Computed values

| crystal | system | functional | remark | quadrupole coupling C_Q of ¹⁷O [MHz] | field-gradient asymmetry η |
|---|---|---|---|---|---|
| a-InGaZnO4 at a low density of 5.53 g/cm³ | O atom (bonded to 3 In; 3.22 Å from the defect) at an O vacancy (charge 0; the missing O was bonded to 3 In and 1 Ga; nearest metals In at 1.5 Å, Ga at 1.8 Å, In at 2.6 Å, In at 2.7 Å and Ga at 3.2 Å) | DFT (r2SCAN) | such values missed their lab check; a learned potential made the glass; includes a lasting rearrangement of the glass | 2.90 | 0.66 |